First-principles data

trigonal Sn2Mo3Ti (space group P3m1) by DFT-r2SCAN (remark: the magnetic order is undecided) → net magnetization 0.03 μ_B/atom
trigonal FeIn2O5H (space group P3m1) by DFT-HSE06 → computed min. direct gap 3.24 eV
monoclinic IrNiMoSi2 (space group P2_1/m) by DFT-r2SCAN (remark: the magnetic order is undecided) → net magnetization 0.00 μ_B/atom
monoclinic Ga2Mo4Ti (space group Pm) by DFT-r2SCAN → net magnetization 0.00 μ_B/atom
monoclinic FeRbSiO4 (space group C2) by DFT-r2SCAN → net magnetization 0.00 μ_B/atom
LiAg2F6 (space group C2/c) by DFT-r2SCAN → density 4.85 g/cm^3, formation energy with respect to competing phases 45 meV atom⁻¹, atomization energy per atom 3.06 eV atom⁻¹
triclinic Ag4BaO3 (space group P-1) by DFT-r2SCAN → net magnetization 0.00 μ_B/atom
Cs2SrSnI6 (space group P63/mmc) by DFT-r2SCAN → density 3.86 g/cm^3, formation energy with respect to competing phases 105 meV atom⁻¹, atomization energy per atom 2.78 eV atom⁻¹
hexagonal Ti2Zr (space group P6/mmm) by DFT-r2SCAN → volume 19.6 Å^3/atom
AlPO4 (space group I41/amd) by DD-r2SCANH → computed band gap E_g 9.59 eV [experiment: AlPO4 (phase not stated): optical gap = 8.1 eV]
monoclinic SbAs (space group C2/m) by r2SCAN+rVV10 → E_form 0.02 eV atom⁻¹
monoclinic TiSrC (space group C2/m) by DFT-r2SCAN → density 2.91 g/cm^3, formation energy with respect to competing phases 243 meV atom⁻¹, atomization energy per atom 5.11 eV atom⁻¹, N(E_F) 0.39 per eV per atom
triclinic SnAg3LaO5 (space group P-1) by r2SCAN+rVV10 → E_form -1.51 eV atom⁻¹
trigonal Sn2CaSe4F2 (space group P-3m1) by DFT-r2SCAN → density 5.06 g/cm^3, formation energy with respect to competing phases 9 meV atom⁻¹, atomization energy per atom 3.96 eV atom⁻¹
ThMnAl (space group Imma), (100) surface by DFT-r2SCAN → specific surface energy 1.51 J/m2
triclinic Fe3SI4 (space group P1) by r2SCAN+U+rVV10 → E_form -0.36 eV atom⁻¹